With r2SCAN, we obtain for Pb2SnS2Te in P-3m1 a calculated band gap of 0.43 eV.
With rVV10, we obtain for Sn2STe in R-3m (under 2 GPa) a mean atomic volume of 28.3 Å³/atom.
Calculations on Nb6SnBi in Pm-3 with r2SCAN yield a ΔE_f of -0.14 eV/atom.
Calculations on Sn2Sb2Se5 in Cm with LAK (remark: doubtful: it includes the strain energy of another functional's geometry) yield a ΔE_f of -0.21 eV/atom. Experiment gives Sn2Sb2Se5 (phase not stated) a formation enthalpy of -338.6 kJ/mol (298 K, EMF).
Calculations on Ni5AuSn6 in R-3 with PET-OMat-S (machine-learned potential) yield a transverse wave speed c_T in a polycrystalline solid of 1.957 km s⁻¹ and a Debye temperature Θ_D from the average sound velocity of 248.3 K.
Calculations on wurtzite GaP in P63mc (+1.6% uniaxial deformation along [11-20], cell otherwise fixed) with r2SCAN yield a strain-induced change in total energy of 2.539 meV atom⁻¹ and a uniaxial stress σ (positive in tension) of 2.666 GPa.
Calculations on CdHgZn2Se4 in P-42m with PBEsol+D3(BJ) yield a ΔE_f of -0.45 eV/atom.
Calculations on Cs2ScAlTe4 in C2 (+3% biaxial strain in the (001) plane) with MACE-MPA-0 (machine-learned potential) yield a strain-induced change in total energy of 3.718 meV atom⁻¹ and an average in-plane stress (σ_xx + σ_yy)/2 (tensile > 0) of 0.412 GPa.
With PET-OMat-S (machine-learned potential), we obtain for Sr4Au2N in I4/mmm a bulk modulus B_0 of 36 GPa.
With GAM, we obtain for LiIrS2 in P-3m1 a static dielectric constant ε_0 of 17.4.
Calculations on BaCaAg2Te2F2 in P4mm (under 2 GPa) with r2SCAN yield a static dielectric constant ε_0 of 14.0.
With BEEF-vdW, we obtain for VNbCN in P4/nmm a ΔE_f of -0.69 eV/atom.
Calculations on Sr2NiCuSb2 in P-6m2 ((0001) plane strained biaxially by -2.4%) with r2SCAN (remark: without LO-TO splitting) yield a highest Γ-point phonon frequency of 240 cm^-1.
Calculations on Pb2Cd2SeSTe2 in Pm with r2SCAN yield a hole effective mass (harmonic mean over directions) of 0.501 mₑ.
Calculations on YNiB2 in Amm2 (cell parameters taken from YNiC2) with HSE06 (remark: without LO-TO splitting) yield a highest Γ-point phonon frequency of 1159 cm^-1.
With PBEsol, we obtain for MgZrAuAg in F-43m a bulk modulus B_0 of 118 GPa.